When a neutral Ag vacancy (V_Ag) in orthorhombic SnZnAg2S2Te2 [No. 42] (vs. pure elements, 32 atoms/cell) is calculated with PBEsol+D3(BJ) (remark: doubtful: it includes the strain energy of another functional's geometry), the E_f is 0.09 eV.

When substitutional Na on the Al site (Na_Al) in AlSb (1 of 16 replaced) is calculated with PBEsol, the substitution energy is 1.68 eV.